First-principles data

K2MnI2Cl4 [I4/mmm] was studied in PBEsol (remark: doubtful: the cell and its end members may not have kept one structure), where its alloy formation enthalpy from the Fm-3m parent compounds K2MnCl6 and K2MnI6 equals 14.66 meV/atom.